[DFT (PBEsol)] Sr2SbBr in I41/amd: Debye temperature from elastic constants = 199.4 K
[DFT (PBEsol)] TiTaMn in I4mm: Debye temperature from elastic constants = 364.0 K